Ta<sub>2</sub>MoHg intermetallic [P4/nmm], (001)-oriented surface by RPBE → E<sub>ad</sub> of H using RPBE 0.32 eV, OH adsorption energy (RPBE) 0.65 eV, RPBE adsorption energy of H relative to that of OH -0.33 eV
MoSi2-type FeAl2 [I4/mmm], (001) surface, slab: large by RPBE → E<sub>ad</sub> of H using RPBE -0.52 eV
Ta<sub>2</sub>Se (tantalum selenide) [P4/nmm], (001)-oriented surface by RPBE → E<sub>ad</sub> of H using RPBE 0.38 eV, E<sub>ad</sub> of Cl using RPBE -0.05 eV, RPBE adsorption energy of H relative to that of Cl 0.43 eV
NiBe<sub>3</sub> intermetallic [Fm-3m], (110)-oriented surface by RPBE → E<sub>ad</sub> of H using RPBE -0.42 eV
Ru<sub>7</sub>Nb<sub>3</sub>O<sub>20</sub> (ruthenium niobium oxide) [P2<sub>1</sub>/m], (100)-oriented surface, slab: large by RPBE → E<sub>ad</sub> of H using RPBE 0.25 eV
Cu3Ga4Se8 [I-4m2], (001) surface by RPBE (remark: relaxed again to a volume 10% larger than its try's) → E<sub>ad</sub> of H using RPBE -0.47 eV
Pt<sub>3</sub>Al intermetallic [Pm-3m], (111)-oriented surface by RPBE → E<sub>ad</sub> of H using RPBE -0.50 eV, OH adsorption energy (RPBE) 0.12 eV, RPBE adsorption energy of H relative to that of OH -0.63 eV
Mo2CoB2 [Immm], (211) surface by RPBE → E<sub>ad</sub> of H using RPBE -0.64 eV, E<sub>ad</sub> of N using RPBE -0.89 eV, RPBE adsorption energy of H relative to that of N 0.24 eV
CoZn<sub>3</sub> intermetallic [I4/mmm], (112)-oriented surface, slab: large by RPBE (remark: relaxed again to a volume 9% larger than its try's) → E<sub>ad</sub> of H using RPBE -0.23 eV, CH<sub>3</sub> adsorption energy (RPBE) 1.07 eV, RPBE adsorption energy of H relative to that of CH<sub>3</sub> -1.30 eV
antiperovskite ZnNi<sub>3</sub>C, (100)-oriented surface by RPBE → E<sub>ad</sub> of H using RPBE -0.39 eV
LaAu<sub>2</sub>Cd<sub>9</sub> intermetallic [I4<sub>1</sub>/amd], slab: large by RPBE (remark: relaxed again to a volume 8% larger than its try's) → E<sub>ad</sub> of H using RPBE 0.08 eV, CO adsorption energy (RPBE) -0.54 eV, RPBE adsorption energy of H relative to that of CO 0.62 eV
NiAs-type platinum monobismuthide, (10-10)-oriented surface by RPBE → E<sub>ad</sub> of H using RPBE -0.32 eV
Cu<sub>2</sub>Pd<sub>6</sub>AsS [P2] by RPBE → E<sub>ad</sub> of H using RPBE -0.28 eV
Sr8Ru15As16 [P-4m2], (001) surface, slab: large by RPBE → E<sub>ad</sub> of H using RPBE 0.25 eV
Cr4GaB4 [Pmmm], (001) surface by RPBE → E<sub>ad</sub> of H using RPBE -0.45 eV, E<sub>ad</sub> of S using RPBE -2.73 eV, RPBE adsorption energy of H relative to that of S 2.27 eV
NiAs-type TiAs [P63/mmc], (10-10) surface by RPBE → E<sub>ad</sub> of H using RPBE -0.43 eV, NH<sub>2</sub> adsorption energy (RPBE) -1.15 eV, RPBE adsorption energy of H relative to that of NH<sub>2</sub> 0.72 eV
LaPb<sub>7</sub> intermetallic [P4/mmm], (001)-oriented surface by RPBE → E<sub>ad</sub> of H using RPBE 0.65 eV, CO adsorption energy (RPBE) -0.01 eV, RPBE adsorption energy of H relative to that of CO 0.66 eV
Mo<sub>2</sub>GaAlGe<sub>2</sub> (molybdenum gallium aluminum germanide) [C2], slab: large by RPBE → E<sub>ad</sub> of H using RPBE -0.39 eV, E<sub>ad</sub> of N using RPBE -0.66 eV, RPBE adsorption energy of H relative to that of N 0.27 eV
RhPtBi<sub>2</sub> intermetallic [P-3m1], (10-10)-oriented surface, slab: large by RPBE → E<sub>ad</sub> of H using RPBE -0.29 eV, E<sub>ad</sub> of S using RPBE -0.37 eV, RPBE adsorption energy of H relative to that of S 0.08 eV
half-Heusler YPdSb [F-43m], (100) surface by RPBE → E<sub>ad</sub> of H using RPBE 0.26 eV
Mo<sub>3</sub>Ga<sub>2</sub>N<sub>2</sub> (molybdenum gallium nitride) [P-6m2], (0001)-oriented surface by RPBE → E<sub>ad</sub> of H using RPBE -0.06 eV
Cu<sub>3</sub>S<sub>2</sub> (copper sulfide) [P-42<sub>1</sub>m], (101)-oriented surface, slab: large by RPBE → E<sub>ad</sub> of H using RPBE 0.01 eV
ScHf<sub>6</sub>TaGe<sub>16</sub> (scandium hafnium tantalum germanide) [Cmm2], (011)-oriented surface by RPBE → E<sub>ad</sub> of H using RPBE 0.00 eV
Zr3NiSb7 [Pnma], (100) surface by RPBE → E<sub>ad</sub> of H using RPBE 0.05 eV
tau-Ni<sub>21</sub>B<sub>6</sub>Sb<sub>2</sub>, (100)-oriented surface by RPBE → E<sub>ad</sub> of H using RPBE -0.49 eV, OH adsorption energy (RPBE) -0.47 eV, RPBE adsorption energy of H relative to that of OH -0.02 eV
MoGaAl intermetallic [I4<sub>1</sub>/amd], (001)-oriented surface by RPBE → E<sub>ad</sub> of H using RPBE -0.19 eV
Cu<sub>2</sub>InS<sub>3</sub> (copper indium sulfide) [Cc], (010)-oriented surface by RPBE → E<sub>ad</sub> of H using RPBE -0.41 eV, OH adsorption energy (RPBE) 0.54 eV, RPBE adsorption energy of H relative to that of OH -0.95 eV
CaCo<sub>7</sub>Si<sub>3</sub> (calcium cobalt silicide) [P4/nmm], (001)-oriented surface by RPBE → E<sub>ad</sub> of H using RPBE -0.15 eV
ScCo<sub>2</sub>B<sub>2</sub> (scandium cobalt boride) [I4/mmm], (001)-oriented surface by RPBE → E<sub>ad</sub> of H using RPBE -0.54 eV, E<sub>ad</sub> of C using RPBE 2.17 eV, RPBE adsorption energy of H relative to that of C -2.71 eV
Ta<sub>5</sub>Se<sub>2</sub> (tantalum selenide) [I4/mmm], (001)-oriented surface by RPBE → E<sub>ad</sub> of H using RPBE 0.48 eV, E<sub>ad</sub> of N using RPBE 0.65 eV, RPBE adsorption energy of H relative to that of N -0.17 eV
Mn<sub>3</sub>AlC (manganese aluminum carbide) [Pnma], (102)-oriented surface by RPBE → E<sub>ad</sub> of H using RPBE -0.84 eV
LaFe<sub>2</sub>P<sub>2</sub> (lanthanum iron phosphide) [I4/mmm], (001)-oriented surface by RPBE → E<sub>ad</sub> of H using RPBE -0.42 eV, E<sub>ad</sub> of N using RPBE -0.46 eV, RPBE adsorption energy of H relative to that of N 0.04 eV